{"formula": "AgTi3S6", "sg": "P-31c, trigonal", "case": "(2-1-14) slab, outermost layer 3 S, subsurface AgTi3", "xc": "DFT (r2SCAN)", "azimuthally averaged tensile surface stress [N/m]": 0.5}
{"formula": "Sr3MnN3", "sg": "P6_3/m, hexagonal", "case": "(10-10) slab, outermost layer Sr, subsurface N and Sr", "xc": "DFT (r2SCAN)", "azimuthally averaged tensile surface stress [N/m]": 0.8}
{"formula": "BiScWO6", "sg": "P-31c, trigonal", "case": "(0001) slab, outermost layer a half layer of Bi, subsurface 3 O", "xc": "DFT (r2SCAN)", "azimuthally averaged tensile surface stress [N/m]": -1.0}
{"formula": "LiSrSb", "sg": "Pnma", "case": "(101) surface, ending in Sb over 2 Sr", "xc": "r²SCAN+rVV10", "azimuthally averaged tensile surface stress [N/m]": 0.3}
{"formula": "α-La3Al11", "case": "(123) slab, outermost layer 2 Al, subsurface Al", "xc": "DFT (r2SCAN)", "azimuthally averaged tensile surface stress [N/m]": 0.5}
{"formula": "U2Pt2In", "sg": "P4/mbm, tetragonal", "case": "(110) slab, outermost layer a half layer of In, subsurface U", "xc": "DFT (r2SCAN)", "azimuthally averaged tensile surface stress [N/m]": 0.8}
{"formula": "VPt", "sg": "P4/mmm", "case": "(001) surface, ending in half a plane of Pt over V", "xc": "DFT (r2SCAN)", "azimuthally averaged tensile surface stress [N/m]": 1.4}
{"formula": "δ-Ni3Sb", "case": "(100) slab, outermost layer Ni3Sb, subsurface Ni3Sb", "xc": "DFT (r2SCAN)", "azimuthally averaged tensile surface stress [N/m]": 3.6}